Q: What does PBEsol give for ordered Mg0.375Cd0.625Te (space group Pm, No. 6) (remark: doubtful: it includes the strain energy of another functional's geometry)?
A: The relative energy taking the Amm2 atomic ordering with 54% unlike-species pairs as zero is -0.337 meV/atom.